With DFT-PBEsol, we obtain for Ti2MoPtSi4 in Pm (at 16 gigapascals) a density of states within about 0.2 eV of the Fermi energy of 0.603 states/eV per atom. With DFT (LDA), we obtain for RuCoAl2 in P4/mmm a density of states within about 0.2 eV of the Fermi energy of 0.579 states/eV per atom and a Fermi velocity averaged over the Fermi surface of 3.845 10⁵ m/s. Calculations on TaCrAlC in P-3m1 (at 15 GPa) with LAK yield a density of states within about 0.2 eV of the Fermi energy of 0.295 states/eV per atom. Calculations on MnNiP in P-62m (+1.6% biaxial strain in the (0001) plane) with DFT-r2SCAN yield a density of states within about 0.2 eV of the Fermi energy of 0.596 states/eV per atom, a spin polarization P close to the Fermi level of -25.98 % and a largest on-site spin moment of 3.199 μB. With PBE+D3(BJ), we obtain for PtTe in R-3m a density of states within about 0.2 eV of the Fermi energy of 0.480 states/eV per atom and a Fermi velocity averaged over the Fermi surface of 8.219 10⁵ m/s. Calculations on WMoN2 in P6_3/mmc ((0001) biaxial strain, ε = +1.5%) with DFT-PBEsol yield a density of states within about 0.2 eV of the Fermi energy of 0.359 states/eV per atom, a total energy per atom referenced to zero strain of 10.18 meV/atom and an average of the two in-plane principal stresses (tension taken as positive) of 10.92 GPa. With DFT-PBE, we obtain for NbIr in Pmma a density of states within about 0.2 eV of the Fermi energy of 1.005 states/eV per atom and a Fermi velocity averaged over the Fermi surface of 4.096 10⁵ m/s. Calculations on TaMoSe4 in P-6m2 ((0001) biaxial strain, ε = +1%) with DFT (LDA) yield a density of states within about 0.2 eV of the Fermi energy of 0.435 states/eV per atom. With DFT-PBEsol, we obtain for a two-dimensional (2D) nanosheet of cobalt dioxide (uniaxial strain of +0.8% in the sheet plane, transverse to the shortest primitive vector) a density of states within about 0.2 eV of the Fermi energy of 0.714 states/eV per atom, a spin polarization P close to the Fermi level of -78.39 %, a largest on-site spin moment of 0.762 μB, a total energy per atom referenced to zero strain of 0.507 meV/atom and a 2D uniaxial stress σ (positive in tension) of 0.978 N/m. Calculations on Heusler LiAg2In (+2% [111] uniaxial strain) with WC yield a density of states within about 0.2 eV of the Fermi energy of 0.281 states/eV per atom and a Fermi velocity averaged over the Fermi surface of 12.24 10⁵ m/s. With DFT-PBEsol, we obtain for a two-dimensional (2D) nanosheet of MoReS2Se2 (+1% in-plane biaxial strain) a density of states within about 0.2 eV of the Fermi energy of 0.552 states/eV per atom. With MS2, we obtain for Ti2TaMoSi4 in Pmm2 a density of states within about 0.2 eV of the Fermi energy of 0.406 states/eV per atom.